Simulation summary

[rev-vdW-DF2//r2SCAN+rVV10] Si(001)-(2×1):H, reaction GaCH3(g) + H* → GaH(CH3)* (insertion in a surface bond) at a surface Si atom, 2.36 nm² cell (remark: not checked against measurements): E(pre-reaction complex) − E(surface) − E(gas-phase reactant) = -0.60 eV, product energy relative to the isolated reactants = -1.08 eV
[ωB97M-V//r2SCAN+rVV10 with a CCSD(T) cluster correction] amorphous SiO2 surface with 4.1 OH nm⁻², etch step (*O)3Si(OH) + SF4(g) → (*O)3SiF + SF3(OH)(g) (SF4 replacing OH), at a site where one Si atom starts bonded to O at 1.59, O at 1.61, O at 1.64, O at 1.65 Å, 1.45 nm² cell (remark: not checked against measurements; one patch of a glass that a learned potential made; one site of one small amorphous model; the surface is metastable, as it has a lower form): E_ads of the reactant prior to reaction (more negative = stronger binding) = -0.44 eV, reaction energy at infinite separation of both reactants and products = -0.44 eV, ΔE_rxn (separated reactants → adsorbed products, before desorption) = -0.65 eV